{"compound": "GaSiP3", "space_group": "Pnma, no. 62", "method": "r2SCAN meta-GGA", "magnetic moment [μB per atom]": 0.00}
{"compound": "ThTe5", "space_group": "P4/nmm, no. 129", "method": "r²SCAN+rVV10", "magnetic moment [μB per atom]": 0.00}
{"compound": "Li3B2", "space_group": "R-3m, no. 166", "method": "r²SCAN+rVV10", "magnetic moment [μB per atom]": 0.00}
{"compound": "NaLiSiO3", "space_group": "Cc, no. 9", "method": "r2SCAN meta-GGA", "magnetic moment [μB per atom]": 0.00}
{"compound": "NaMgCoH6", "space_group": "F-43m, no. 216", "method": "DFT (PBEsol)", "magnetic moment [μB per atom]": 0.00}
{"compound": "ordered Ga0.5Al0.5S", "space_group": "P3m1, no. 156", "method": "rev-vdW-DF2", "magnetic moment [μB per atom]": 0.00}
{"compound": "orthorhombic ZnCl2", "method": "r²SCAN+D4", "magnetic moment [μB per atom]": 0.00}
{"compound": "Mg3AuCd3Ga2", "space_group": "P-62m", "method": "r2SCAN meta-GGA", "magnetic moment [μB per atom]": 0.00}
{"compound": "TaTe3", "space_group": "P21/m", "method": "optB86b-vdW", "magnetic moment [μB per atom]": 0.00}
{"compound": "AsO2", "space_group": "Pnma", "method": "HSE06 hybrid DFT", "magnetic moment [μB per atom]": 0.00}
{"compound": "Ti2SeS2", "space_group": "C2/m, no. 12", "method": "r2SCAN meta-GGA", "remark": "the magnetic order is undecided", "magnetic moment [μB per atom]": 0.00}
{"compound": "KNaB2O4", "space_group": "P1", "method": "r2SCAN meta-GGA", "magnetic moment [μB per atom]": 0.00}
{"compound": "NaPd", "space_group": "P-6m2, no. 187", "method": "r2SCAN meta-GGA", "magnetic moment [μB per atom]": 0.00}
{"compound": "ordered TlI0.25Cl0.75", "space_group": "Im-3m, no. 229", "method": "r²SCAN+rVV10", "magnetic moment [μB per atom]": 0.00}
{"compound": "MnCrO3", "space_group": "P-1", "method": "r²SCAN+U", "magnetic moment [μB per atom]": 0.00}
{"compound": "KNaS2O3", "space_group": "P-3m1, no. 164", "method": "HSE06 hybrid DFT", "magnetic moment [μB per atom]": 0.00}
{"compound": "LuYSb2", "space_group": "P4/mmm", "method": "r²SCAN+rVV10", "magnetic moment [μB per atom]": 0.00}
{"compound": "NaTlO", "space_group": "P3m1, no. 156", "method": "r2SCAN meta-GGA", "magnetic moment [μB per atom]": 0.00}
{"compound": "LaCd2SbO6", "space_group": "P-1, no. 2", "method": "r2SCAN meta-GGA", "magnetic moment [μB per atom]": 0.00}
{"compound": "KAuHg2H2", "space_group": "Immm, no. 71", "method": "r²SCAN+rVV10", "magnetic moment [μB per atom]": 0.00}
{"compound": "Ni2CdIn8", "space_group": "Cmmm, no. 65", "method": "r2SCAN meta-GGA", "magnetic moment [μB per atom]": 0.00}
{"compound": "MgNb2W2O12", "space_group": "R3, no. 146", "method": "r2SCAN meta-GGA", "magnetic moment [μB per atom]": 0.00}
{"compound": "KTeF5", "space_group": "Cm, no. 8", "method": "r²SCAN+rVV10", "magnetic moment [μB per atom]": 0.00}
{"compound": "Y9C4OI8", "space_group": "Pmmn", "method": "r²SCAN+rVV10", "magnetic moment [μB per atom]": 0.00}
{"compound": "Na3CdTcO6", "space_group": "C2, no. 5", "method": "r2SCAN meta-GGA", "magnetic moment [μB per atom]": 0.00}
{"compound": "H2SeO4", "space_group": "P-4, no. 81", "method": "r²SCAN+rVV10", "magnetic moment [μB per atom]": 0.00}
{"compound": "GaPO4", "space_group": "I-4, no. 82", "method": "r2SCAN meta-GGA", "magnetic moment [μB per atom]": 0.00}
{"compound": "ZrNbTe2I2", "space_group": "Imm2, no. 44", "method": "r²SCAN+rVV10", "magnetic moment [μB per atom]": 0.00}
{"compound": "PtBe", "space_group": "P4/mmm, no. 123", "method": "DFT (PBEsol)", "magnetic moment [μB per atom]": 0.00}
{"compound": "La4PtZn", "space_group": "Pmn21", "method": "r2SCAN meta-GGA", "magnetic moment [μB per atom]": 0.00}
{"compound": "YNbO4", "space_group": "I41/amd, no. 141", "method": "r2SCAN meta-GGA", "magnetic moment [μB per atom]": 0.00}
{"compound": "Mg2WRe2O12", "space_group": "Pbcn, no. 60", "method": "r2SCAN meta-GGA", "magnetic moment [μB per atom]": 0.00}